{"compound": "trirutile LiV2F6", "method": "r²SCAN", "ρ [g/cm^3]": 3.69, "ΔE vs. competing phases [meV per atom]": -22, "cohesive energy [eV per atom]": 5.03, "DOS(EF) [per eV per atom]": 0.31}
{"compound": "RbFeCrSe2", "space_group": "I-4m2", "method": "r²SCAN", "remark": "the magnetic order is undecided", "net magnetic moment μ [Bohr magnetons per atom]": 0.2}
{"compound": "Ba2Mn4SbP3", "space_group": "P4mm", "method": "r2SCAN+rVV10", "heat of formation [eV per atom]": -1.0}
{"compound": "Ra2MnPoO6", "space_group": "Fm-3m", "method": "r2SCAN+U", "largest site-resolved magnetic moment [Bohr magnetons]": 2.92, "magnetization [T]": 0.00, "energy advantage of parallel spin alignment over the best alternative arrangement [meV per magnetic atom]": -32}
{"compound": "B2 ScZn", "space_group": "Pm-3m", "method": "r²SCAN", "shear modulus [GPa]": 50, "Young's modulus [GPa]": 126}
{"compound": "Li2SiO3", "space_group": "C2/m", "method": "r²SCAN", "calculated band gap [eV]": 7.9}
{"compound": "Na2CoF4", "space_group": "Pbam", "method": "r2SCAN+U", "remark": "the magnetic order is undecided", "net magnetic moment μ [Bohr magnetons per atom]": 0.0}
{"compound": "Li2MnFeO4", "space_group": "P-1", "method": "r2SCAN+U", "cell volume per atom [Å³ per atom]": 9}
{"compound": "Cs2NaH", "space_group": "R-3m", "method": "r2SCAN+rVV10", "cell volume per atom [Å³ per atom]": 48}
{"compound": "YBO3", "space_group": "R32", "method": "r²SCAN", "calculated minimum direct band gap [eV]": 5.82}
{"compound": "Co5Ni3B7", "space_group": "Pmm2", "method": "r²SCAN", "heat of formation [eV per atom]": -0.2}
{"compound": "Ga3SiCl6", "space_group": "R3", "method": "r2SCAN+D4", "heat of formation [eV per atom]": -1.1}